Computed values

rutile (titanium(IV) oxide), osmium on the titanium site (Os_Ti), charge +1, spin 3/2, about D2h symmetry, nucleus: Ti with 6 O at 1.89 to 2.01 Å, 3.02 Å from the atom with the most spin, mean of 2 alike by DD-PBE0 on HSE06 geometries (remark: hardly checked against measurements for such a metal) → ⁴⁷Ti isotropic hyperfine coupling constant -3.67 MHz, ⁴⁷Ti anisotropic hyperfine coupling b (A∥ = a + 2b) -0.38 MHz
tetragonal strontium titanium trioxide [No. 140], molybdenum on the titanium site (Mo_Ti), charge 0, spin 1, about C4h symmetry, nucleus: Ti with 6 O at 1.88 to 1.99 Å, 3.9 Å from the atom with the most spin, mean of 2 alike by HSE06 (remark: hardly checked against measurements for such a metal; much of the isotropic part may be the PAW potential's error; some of the distortion may be the host's own; the orbital term is left out, and may be large) → ⁴⁷Ti isotropic hyperfine coupling constant 2.04 MHz